Crystal  Symmetry  Case  Method  Remark  A$_{iso}$(⁶⁹Ga) [MHz]  Ga-69 dipolar hyperfine constant A$_{dip}$ (A∥ = A$_{iso}$ + 2A_dip) [MHz]
wurtzite GaN  P6$_3$mc  Li-P pair (LiGa–PN), charge -1, spin 1/2, about C3v symmetry, nucleus: Ga with 4 N at 1.90 to 1.97 Å and 1 Li at 2.69 Å, 4.7 Å from the atom with the most spin, mean of 3 alike  DD-PBE0 on HSE06 geometries  the isotropic part lacks core polarization  -0.47  3.28
beta-Ga$_2$O$_3$  -  C interstitial defect (C$_{i}$), charge +1, spin 1/2, about C1 symmetry, nucleus: Ga with 6 O at 1.92 to 2.07 Å, 2.68 Å from the atom with the most spin  DD-PBE0 on HSE06 geometries  this charge is never the stable one; the isotropic part lacks core polarization  194  5.68
zinc-blende GaAs  F-43m  Ta on Ga's site, charge 0, spin 1, about Td symmetry, nucleus: Ga with 4 As at 2.45 to 2.46 Å, 4.04 Å from the atom with the most spin, mean of 12 alike  DFT-HSE06  the isotropic part lacks core polarization  76.4  2.31